Simulation summary

[DFT (r2SCAN)] Ti4GeN2 (Cmcm, No. 63): Re(ε) at 633 nm = -2.1, ε2 at 633 nm = 19
[DFT (r2SCAN)] ScZr4Zn5 (P4/mmm, No. 123): Re(ε) at 633 nm = 6.5, ε2 at 633 nm = 26
[DFT (r2SCAN)] Ti4GaAs (P4/mcc, No. 124): Re(ε) at 633 nm = 0.55, ε2 at 633 nm = 23
[DFT (r2SCAN)] ordered Mg0.6Zn0.4 (Immm, No. 71): Re(ε) at 633 nm = -30, ε2 at 633 nm = 30
[DFT (r2SCAN)] Sr2Pd6Ge (C2/m, No. 12): Re(ε) at 633 nm = -3.8, ε2 at 633 nm = 16
[DFT (r2SCAN)] La2Mg4RuCu (Amm2, No. 38): Re(ε) at 633 nm = -5.0, ε2 at 633 nm = 19
[DFT (r2SCAN)] Fe7Pt (Im-3m, No. 229): Re(ε) at 633 nm = -3.0, ε2 at 633 nm = 20
[DFT (r2SCAN)] SrMg2PtGa (I4mm, No. 107): Re(ε) at 633 nm = -12, ε2 at 633 nm = 10
[DFT (r2SCAN)] Ca3Zn2Ga3 (Cmcm): Re(ε) at 633 nm = -7.2, ε2 at 633 nm = 20
[DFT (r2SCAN)] Pd2RhSn (I-4m2, No. 119): Re(ε) at 633 nm = -3.0, ε2 at 633 nm = 20
[DFT (r2SCAN)] Y2FeRh2Ir2B4 (Fmmm, No. 69): Re(ε) at 633 nm = 8.2, ε2 at 633 nm = 22
[DFT (r2SCAN)] Y3Ru2Ge4 (C2/m, No. 12): Re(ε) at 633 nm = 4.2, ε2 at 633 nm = 16
[DFT (r2SCAN)] Ti3MoZn (Cmcm, No. 63): Re(ε) at 633 nm = -3.5, ε2 at 633 nm = 29
[DFT (r2SCAN)] Mg6AlSn (P4/mmm, No. 123): Re(ε) at 633 nm = -24, ε2 at 633 nm = 31
[DFT (r2SCAN)] Li2SbSe3 (C2/m, No. 12): Re(ε) at 633 nm = 6.7, ε2 at 633 nm = 5.5
[DFT (r2SCAN)] Sc3RuSi3 (Pnma): Re(ε) at 633 nm = 3.7, ε2 at 633 nm = 19
[DFT (r2SCAN)] SrCu6Sn6 (Immm, No. 71): Re(ε) at 633 nm = -14, ε2 at 633 nm = 28
[DFT (r2SCAN)] Ag2Au4Sb (I4/mmm, No. 139): Re(ε) at 633 nm = -13, ε2 at 633 nm = 20
[DFT (r2SCAN)] NbMo2 (I4/mmm, No. 139): Re(ε) at 633 nm = -0.69, ε2 at 633 nm = 26
[DFT (r2SCAN)] Li5ScPd6 (Cmmm, No. 65): Re(ε) at 633 nm = -5.9, ε2 at 633 nm = 19
[DFT (r2SCAN)] Sr3Ag4Al4 (I-43m, No. 217): Re(ε) at 633 nm = -4.0, ε2 at 633 nm = 22
[DFT (r2SCAN)] Sr2PdPt (P4/mmm, No. 123): Re(ε) at 633 nm = -6.5, ε2 at 633 nm = 16
[DFT (r2SCAN)] Sr2Pd4AgGe3 (P-4m2, No. 115): Re(ε) at 633 nm = -8.6, ε2 at 633 nm = 10
[DFT (r2SCAN)] YbNiSi2 (Cmcm, No. 63): Re(ε) at 633 nm = 1.0, ε2 at 633 nm = 10